Task: estimate the transition-state theory on r2SCAN+rVV10 (no better than guessing on published processes) result for the initial uptake of bis(cyclopentadienyl)ruthenium with no inhibitor on bare Ru(0001) versus 4H-SiC(0001), with one H on each top Si atom (precursor pressure of 10 Pa) (remark: this method missed its lab check on sticking probabilities; first steps on ideal surfaces, not a film's selectivity; this approach missed its lab check on selectivity; uptake on H-terminated SiC may be too high; uptake on Ru(0001) may be too high).
Answer: log10 of the uptake rate on Ru(0001) over that on H-terminated SiC (150 °C) 36.0, log10 of the uptake rate on Ru(0001) over that on H-terminated SiC (250 °C) 29.8 and log10 of the uptake rate on Ru(0001) over that on H-terminated SiC (350 °C) 25.5